bare Si(100), with buckled dimers (p(2×2)), C atom (bonded to 3 H and N; one of 8 alike) of intact adsorbed Zr(NMe2)4, coverage 0.85 per nm²
functional: r2SCAN ΔSCF on r2SCAN+rVV10 geometries
remark: its lab check passed, but had no case like this
core-level C 1s binding energy (from the vacuum level of the adsorbate-free surface, calibrated to one measured line): 290.97 eV

bare TiN(100), C atom (bonded to 3 H and Ga; one of 2 alike) of intact adsorbed GaMe3, coverage 0.86 per nm²
functional: PBEsol ΔSCF on r2SCAN+rVV10 geometries
remark: its lab check passed, but had no case like this; the hole is probably overscreened in this small cell
core-level C 1s binding energy (from the Fermi level, calibrated to one measured line): 284.57 eV

Ru(0001), with a quarter layer of O in hcp hollows (2×2), C atom (bonded to 3 H and C) of intact adsorbed EtCOOH, coverage 0.99 per nm²
functional: r2SCAN ΔSCF on r2SCAN+rVV10 geometries
remark: its lab check passed, but had no case like this; the hole is probably overscreened in this small cell
core-level C 1s binding energy (from the Fermi level, calibrated to one measured line): 285.06 eV

Si0.5Ge0.5(100)-(2×1) with the dangling bond of every dimer atom saturated by one H, C atom (bonded to H, C and N; one of 2 alike) of intact adsorbed 1,3-dimethylimidazol-2-ylidene, θ = 0.82 nm⁻²
functional: r2SCAN ΔSCF on r2SCAN+rVV10 geometries
remark: one random arrangement of the alloy; at best metastable, as a reacted form is lower; a bond of the surface opens; less sure, as electrons probably drifted into a level that the hole pulls down
core-level C 1s binding energy (from the vacuum level of the adsorbate-free surface, calibrated to one measured line): 291.66 eV

SiO2 (amorphous, 4.1 surface OH per nm²), C atom (in CF2; bonded to 2 F, and to O and Si of the surface) of reacted CF2 (inserted into a surface Si-O bond), θ = 0.69 nm⁻²
functional: HSE06 ΔSCF on r2SCAN+rVV10 geometries
remark: its lab check passed, but had no case like this; one small patch, and a learned potential made the glass; the surface is metastable, as it has a lower form; other products may be lower
core-level C 1s binding energy (from the vacuum level of the adsorbate-free surface, calibrated to one measured line): 296.35 eV

surface-hydroxylated anatase TiO2(001) (4.7 OH_t/nm²), C atom (bonded to 3 H and N; one of 2 alike) of intact adsorbed SiMe3(NMe2), θ = 0.78 nm⁻²
functional: PBEsol ΔSCF on r2SCAN+rVV10 geometries
remark: its lab check passed, but had no case like this; the real surface's full reconstruction is left out; at best metastable, as a reacted form is lower
core-level C 1s binding energy (from the vacuum level of the adsorbate-free surface, calibrated to one measured line): 290.49 eV

hydroxylated monoclinic ZrO2(-111), with 4.5 bridging OH per nm², C atom (bonded to O and Mo; one of 6 alike) of intact adsorbed Mo(CO)6, coverage 0.75 per nm²
functional: PBEsol ΔSCF on r2SCAN+rVV10 geometries
remark: its lab check passed, but had no case like this; less sure, as electrons probably drifted into a level that the hole pulls down
core-level C 1s binding energy (from the vacuum level of the adsorbate-free surface, calibrated to one measured line): 292.73 eV

gaseous tetramethoxysilane (Si(OMe)4), C atom (bonded to 3 H and O; one of 4 alike), molecule in isolation
functional: RPBE ΔSCF on r2SCAN+rVV10 geometries
core-level C 1s binding energy (from the vacuum level, calibrated to one measured line): 292.13 eV
core-level C 1s binding-energy shift (relative to C bonded to 4 H in gaseous CH4): 1.28 eV

bare a-InGaZnO4, C atom (bonded to 3 H and C) of intact adsorbed Pt(MeCp)Me3, θ = 0.86 nm⁻²
functional: HSE06 ΔSCF on r2SCAN+rVV10 geometries
remark: its lab check passed, but had no case like this; one small patch, and a learned potential made the glass
core-level C 1s binding energy (from the vacuum level of the adsorbate-free surface, calibrated to one measured line): 291.21 eV

clean Mo(110) surface, C atom (bonded to 3 H and Si, and to Mo of the surface; one of 2 alike) of intact adsorbed SiMe3(NHSiMe3), θ = 0.89 nm⁻²
functional: r2SCAN ΔSCF on r2SCAN+rVV10 geometries
remark: its lab check passed, but had no case like this
core-level C 1s binding energy (from the Fermi level, calibrated to one measured line): 284.08 eV

amorphous HfO2 with 6.7 OH per nm², C atom (bonded to 3 H and C) of intact adsorbed EtOH, coverage 0.84 per nm²
functional: HSE06 ΔSCF on r2SCAN+rVV10 geometries
remark: its lab check passed, but had no case like this; one small patch, and a learned potential made the glass
core-level C 1s binding energy (from the vacuum level of the adsorbate-free surface, calibrated to one measured line): 289.73 eV

gaseous tert-butanethiol (tBuSH), C atom (bonded to 3 C and S), molecule in isolation
functional: HSE06 ΔSCF on r2SCAN+rVV10 geometries
core-level C 1s binding energy (from the vacuum level, calibrated to one measured line): 291.58 eV
core-level C 1s binding-energy shift (relative to C bonded to 4 H in gaseous CH4): 0.74 eV